DFT results

According to r²SCAN + spin-orbit coupling, electrons in MgSnF6 (space group R-3) has a (PF/τ)_max (300 K) of 3.4 ×10¹⁰ W/(m K² s), a (PF/τ)_max (600 K) of 9.3 ×10¹⁰ W/(m K² s) and a (PF/τ)_max (900 K) of 16 ×10¹⁰ W/(m K² s). According to r²SCAN, HgGa<sub>4</sub>As<sub>4</sub>S (space group R3m) (temperature: 600 K) has a κ<sub>L</sub>,a of 3.6 W/mK, a κ<sub>L</sub> along b of 3.6 W/mK and a κ<sub>L</sub> along c of 0.78 W/mK. According to r²SCAN, strontium oxide (SrO<sub>2</sub>) (space group C2/c) (temperature: 300 K) has a κ<sub>L</sub>,a of 3.8 W/mK, a κ<sub>L</sub> along b of 3.6 W/mK and a κ<sub>L</sub> along c of 3.5 W/mK. According to r²SCAN + spin-orbit coupling, hole-type charge carriers in cadmium sulfide (CdS) (space group P6<sub>3</sub>mc) has a Seebeck coefficient at 900 K and a carrier concentration of 1e+18 cm⁻³ of 733 μV/K, a Seebeck coefficient at 900 K and a carrier concentration of 1e+19 cm⁻³ of 534 μV/K, a Seebeck coefficient at 900 K and a carrier concentration of 1e+20 cm⁻³ of 338 μV/K and a Seebeck coefficient at 900 K and a carrier concentration of 1e+21 cm⁻³ of 157 μV/K. At the r²SCAN+U level, strontium indium tungsten oxide (Sr<sub>2</sub>InWO<sub>6</sub>) (space group P2<sub>1</sub>/c) shows an average on-site IFC (Sr) of 110 N/m, an average on-site IFC (In) of 280 N/m, an average on-site IFC (W) of 540 N/m and an average on-site IFC (O) of 183 N/m. At the r²SCAN level, intermetallic BaSrSn (space group Pnma) (temperature: 600 K) shows a κ<sub>L</sub> ∥ a (within one 100 nm grain) of 0.45 W/mK, a lattice thermal conductivity κ<sub>L</sub> of an individual 100 nm crystallite along the b axis of 0.51 W/mK and a lattice contribution to the thermal conductivity along c within one grain of size 100 nm of 0.53 W/mK. According to r²SCAN + spin-orbit coupling, hole-type charge carriers in Ag<sub>2</sub>GeTeS<sub>2</sub> (space group Imm2) (remark: The undoped crystal's own electrons and holes change the coefficient by 10 μV/K or more up to 10¹⁸ per cm³ at 600 K and up to 10¹⁹ at 900 K, and the second set's often at heavier doping and lower temperature too. Those values, of which some even have their sign reversed, hang on the gap, and on giving electrons and holes the same relaxation time. r2SCAN usually makes a gap too narrow. HSE06 gives these bands a gap of 0.97 eV) has a Seebeck coefficient at 300 K and a carrier concentration of 1e+18 cm⁻³ of 455 μV/K, a Seebeck coefficient at 300 K and a carrier concentration of 1e+19 cm⁻³ of 263 μV/K, a Seebeck coefficient at 300 K and a carrier concentration of 1e+20 cm⁻³ of 110 μV/K and a Seebeck coefficient at 300 K and a carrier concentration of 1e+21 cm⁻³ of 29 μV/K. According to r²SCAN, CuMg(SeO<sub>4</sub>)<sub>2</sub> (space group P2<sub>1</sub>/c) (temperature: 600 K) has a κ<sub>L</sub> ∥ a (within one 100 nm grain) of 1.9 W/mK, a lattice thermal conductivity κ<sub>L</sub> of an individual 100 nm crystallite along the b axis of 2.0 W/mK and a lattice contribution to the thermal conductivity along c within one grain of size 100 nm of 2.2 W/mK.